Calculated properties

We ran r2SCAN meta-GGA on LaScIn2O6 [R-3] (+1.6% uniaxial strain along [11-20]) and found that its energy relative to the unstrained cell is 2.176 meV/atom and its uniaxial stress, positive in tension is 2.887 GPa.